| formula | space group | method | computed electronic band gap [eV] |
|---|---|---|---|
| LiCa2Zn2P3 | #194 | HSE06 | 1.60 |